DFT results

compound; space group; system; method; result
C2SiSn; P-4m2, no. 115; -; GGA-PBE; "lowest optical phonon at the zone centre (negative if imaginary) 230.8 cm⁻¹; mean electronic relative permittivity 8.557; long-wavelength refractive index (mean over directions) 2.925"
antifluorite sodium oxide; -; -; GGA-PBE; "lowest optical phonon at the zone centre (negative if imaginary) 231.1 cm⁻¹; mean electronic relative permittivity 3.244; long-wavelength refractive index (mean over directions) 1.801; birefringence (extraordinary less ordinary index) 0.000"
Ni3Ga; Pm-3m; -; r²SCAN; lowest optical phonon at the zone centre (negative if imaginary) 179.8 cm⁻¹
B2 AlPd; Pm-3m; +0.8% uniaxial strain along [110]; MEAM (force field); lowest optical phonon at the zone centre (negative if imaginary) 253.8 cm⁻¹
FeRu; P4/mmm, no. 123; -; SevenNet-l3i5 (machine-learned potential); lowest optical phonon at the zone centre (negative if imaginary) 105.7 cm⁻¹
MgGeN2 (magnesium germanium nitride); P3m1, no. 156; -; PET-MAD-S 1.6+D3(BJ) (machine-learned potential); lowest optical phonon at the zone centre (negative if imaginary) 170.0 cm⁻¹
GeO4Si; Cmmm, no. 65; -; GGA-PBEsol; "lowest optical phonon at the zone centre (negative if imaginary) 181.5 cm⁻¹; mean electronic relative permittivity 3.885"
NaBi; P4/mmm; at 1 GPa; r²SCAN; lowest optical phonon at the zone centre (negative if imaginary) 113.7 cm⁻¹
C6Ta5Ti; Cmmm, no. 65; -; MACE-MPA-0 (machine-learned potential); lowest optical phonon at the zone centre (negative if imaginary) 120.1 cm⁻¹
Al3AsPSb; P3m1, no. 156; +0.75% shear strain between [0001] and [11-20]; GGA-PBEsol; lowest optical phonon at the zone centre (negative if imaginary) 51.55 cm⁻¹
Cd3Cs2P2Se; P6/mmm, no. 191; -; PET-OMat-S+D3(BJ) (machine-learned potential); lowest optical phonon at the zone centre (negative if imaginary) -100.2 cm⁻¹
Cu2H2Th; P6/mmm, no. 191; -; GGA-PBEsol; lowest optical phonon at the zone centre (negative if imaginary) 83.43 cm⁻¹
CdHg4SeTe4; R3m, no. 160; -; Stillinger-Weber (force field); lowest optical phonon at the zone centre (negative if imaginary) 23.51 cm⁻¹
Al2Ru; I4/mmm, no. 139; -; GGA-PBE; lowest optical phonon at the zone centre (negative if imaginary) 248.5 cm⁻¹
BaCd2P2; P-3m1, no. 164; -2.4% biaxial strain in the (0001) plane; GGA-PBE; lowest optical phonon at the zone centre (negative if imaginary) 67.50 cm⁻¹
2H-silicon carbide; -; -1.5% uniaxial strain along [0001]; Tersoff (force field); lowest optical phonon at the zone centre (negative if imaginary) 339.8 cm⁻¹
Bi2S3Sb2Te3; R3m, no. 160; -; SevenNet-0+D3(BJ) (machine-learned potential); lowest optical phonon at the zone centre (negative if imaginary) 13.43 cm⁻¹
C2MoSi; P63mc, no. 186; +2% biaxial strain in the (0001) plane; r2SCAN+D3(BJ); lowest optical phonon at the zone centre (negative if imaginary) 87.33 cm⁻¹
CO4Si; P-6m2, no. 187; -; GGA-PBEsol; "lowest optical phonon at the zone centre (negative if imaginary) -287.2 cm⁻¹; mean electronic relative permittivity 2.352; long-wavelength refractive index (mean over directions) 1.534; birefringence (extraordinary less ordinary index) 0.012"
VW3; Cmmm, no. 65; +2.4% biaxial strain in the (010) plane; GGA-PBEsol; lowest optical phonon at the zone centre (negative if imaginary) 86.50 cm⁻¹
As2In4PSb; P3m1, no. 156; -; PET-MAD-S 1.6 (machine-learned potential); lowest optical phonon at the zone centre (negative if imaginary) 35.05 cm⁻¹
AgBiO2; P4mm; on the lattice of AuBiO2; GGA-PBE; lowest optical phonon at the zone centre (negative if imaginary) 85.47 cm⁻¹
zinc blende indium phosphide; -; -1% biaxial strain in the (001) plane; GGA-PBEsol; lowest optical phonon at the zone centre (negative if imaginary) 301.1 cm⁻¹
Al10NiW; P312, no. 149; -; PET-OMat-S (machine-learned potential); lowest optical phonon at the zone centre (negative if imaginary) 74.19 cm⁻¹